According to GGA-PBEsol, Mo₃Si₅C₈ (space group P3m1) (-0.75% biaxial strain in the (0001) plane) has a mean density of states in a window of roughly ±0.4 eV centred on E_F of 0.401 states/eV per atom.

At the r2SCAN+rVV10 level, Pt₅Pd₃Pb₂Ge₂ (space group Pmm2) (at 4.5 GPa) shows a mean density of states in a window of roughly ±0.4 eV centred on E_F of 0.361 states/eV per atom.

According to LDA, Ba3TaRu2O9 (space group P4/mmm) (remark: not the ground state) has a mean density of states in a window of roughly ±0.4 eV centred on E_F of 0.554 states/eV per atom, a spin polarisation near the Fermi level of -2.74 % and a largest atomic spin magnetic moment of 0.296 μ_B.

According to GGA-PBEsol, NbSi₆C₇ (space group R3m) (on the lattice of GeSi6C7) has a mean density of states in a window of roughly ±0.4 eV centred on E_F of 0.169 states/eV per atom.

At the GGA-PBEsol level, WSnS₄ (space group Imma) (+1% uniaxial strain along [010], other dimensions held) shows a mean density of states in a window of roughly ±0.4 eV centred on E_F of 0.389 states/eV per atom, an E(ε) − E(0) of 0.332 meV atom⁻¹ and a uniaxial tensile stress (negative in compression) of 0.400 GPa.

According to GGA-PBE, TiVW2N2 (space group C2221) (-3% biaxial strain in the (001) plane) has a mean density of states in a window of roughly ±0.4 eV centred on E_F of 0.436 states/eV per atom, an E(ε) − E(0) of 37.09 meV atom⁻¹ and an average in-plane stress (σ_xx + σ_yy)/2 (tensile > 0) of -17.59 GPa.

According to LDA, Ti₃MoS₂Se₆ (space group P3m1) has a mean density of states in a window of roughly ±0.4 eV centred on E_F of 0.354 states/eV per atom.

According to GGA-PBEsol, Pb₅Ge₁₁ (space group P3m1) has a mean density of states in a window of roughly ±0.4 eV centred on E_F of 0.242 states/eV per atom.

At the GGA-PBEsol level, Ta₃CN₂ (space group C2/m) (-1% uniaxial strain along [100]) shows a mean density of states in a window of roughly ±0.4 eV centred on E_F of 0.373 states/eV per atom, an E(ε) − E(0) of 1.337 meV atom⁻¹ and a uniaxial tensile stress (negative in compression) of -3.812 GPa.

According to LAK, ThCr2Si2-type BaCo2As2 (space group I4/mmm) (no spin) (remark: doubtful) has a mean density of states in a window of roughly ±0.4 eV centred on E_F of 0.738 states/eV per atom.

At the r2SCAN+D3(BJ) level, ordered SnS₁.₅Se₀.₅ (space group P-3m1) shows a mean density of states in a window of roughly ±0.4 eV centred on E_F of 0.143 states/eV per atom.

According to vdW-DF2, HfVN₂ (space group Ama2) has a mean density of states in a window of roughly ±0.4 eV centred on E_F of 0.485 states/eV per atom, a spin polarisation near the Fermi level of 3.29 % and a largest atomic spin magnetic moment of 0.838 μ_B.